Calculated properties

When the reaction [C6H6N]* + HfCl4 → Cl* + [C6H6N]HfCl3 at a full inhibitor layer of aniline (bound by aniline + OH* → C6H6N* + H2O; 4.9 per nm²), less one molecule per cell, on hydroxyl-covered wurtzite ZnO(0001) (bridging OH coverage 5.6 nm⁻²) (supercell area of 1.44 nm²) is calculated with r2SCAN+rVV10 (remark: not checked against measurements; the polar slab has an unscreened field), the reaction energy (from the separated reactants to the separated products) is 0.52 eV.

We ran optB88-vdW//r2SCAN+rVV10 on the reaction HfCp(NMe2)3 → C11H22HfN3* + H* (by C-H scission, on the surface's metal atoms; HfCp(NMe2)3 = (cyclopentadienyl)tris(dimethylamido)hafnium) on (110) face of molybdenum with a half monolayer of atomic oxygen adsorbed in threefold hollow positions (2×1 periodicity) (supercell area of 1.12 nm²) (remark: not checked against measurements; other bonds change too) and found that its reaction energy (from the separated reactants to the adsorbed products) is -2.40 eV.

We ran rev-vdW-DF2//r2SCAN+rVV10 on the reaction RuO4 → RuO3* + O* at a full inhibitor layer of 1-hexyne (bound by BuCCH → C6H9* + ½ H2; 5.6 per nm²) on pristine TiN(100) (supercell area of 1.78 nm²) (remark: not checked against measurements; a surface atom is drawn up, over an unknown barrier; other bonds change too; the inhibitors move aside, over an unknown barrier) and found that its reaction energy (from the separated reactants to the adsorbed products) is -5.15 eV.

We ran RPBE//r2SCAN+rVV10 on the reaction C6H17N2Si* → CH2* + C5H15N2Si* at a full inhibitor layer of bis(dimethylamino)dimethylsilane (bound by SiMe2(NMe2)2 → SiC6H17N2* + ½ H2; 0.7 per nm²) on clean Co(0001) (supercell area of 1.47 nm²) (remark: r2SCAN+rVV10 missed its lab check on layers' densities and losses; the products may lie far above their lowest places) and found that its reaction energy (to the adsorbed products) is 0.06 eV.

When the reaction Hf(NEtMe)4 → C12H31HfN4* + H* (by C-H scission; Hf(NEtMe)4 = tetrakis(ethylmethylamido)hafnium) at a full inhibitor layer of butanethiol (bound by BuSH → C4H9S* + ½ H2; 6.1 per nm²), less one molecule per cell, on bare W(110) (1.48 nm² cell) is calculated with optB88-vdW//r2SCAN+rVV10 (remark: not checked against measurements; the reference layer relaxed to a lower form), the reaction energy (from the separated reactants to the adsorbed products) is 1.12 eV.

When the reaction N-H* + Ru(tmm)(CO)3 → N-Ru(CO)3(tmm·H)* (Ru(tmm)(CO)3 = tricarbonyl(trimethylenemethane)ruthenium) on aminated monoclinic HfO2(001), with 3.8 bridging NH2 and 3.8 bridging OH per nm² (1.06 nm² cell) is calculated with r2SCAN+rVV10 (remark: not checked against measurements; the slab has a lower form), the reaction energy (from the separated reactants to the adsorbed products) is 0.12 eV.

We ran HSE06-D3(BJ)//r2SCAN+rVV10 on the reaction Ru(C6H6)* + H2 → RuH(C6H6·H)* on hydroxylated monoclinic ZrO2(-111), with 4.5 bridging OH per nm², carrying the product of Ru(C6H6)(chd) → Ru(C6H6)* + chd (1.33 nm² cell) (remark: not checked against measurements; the path runs on past a lower product) and found that its reaction energy (from the separated reactants to the adsorbed products) is -0.23 eV.

We ran optB88-vdW//r2SCAN+rVV10 on the reaction O-H* + HfCl4 → O-HfCl3* + HCl at a full inhibitor layer of bis(dimethylamino)dimethylsilane (bound by SiMe2(NMe2)2 + H* → SiC4H12N* + C2H7N; 2.0 per nm²), less one molecule per cell, on amorphous MoO3 with 4.1 OH per nm² (a model of molybdenum's native oxide) (1.46 nm² cell) (remark: not checked against measurements; one patch of a glass that a learned potential made) and found that its reaction energy (from the separated reactants to the adsorbed products) is -0.82 eV and its reaction energy (from the separated reactants to the separated products) is -0.44 eV.